First-principles data

Compound	Space group	Functional	Computed band-gap energy [eV]
RaZnCm2S5	I4/mcm	r2SCAN	1.86
LiCaSn	P-6m2	r2SCAN	0.00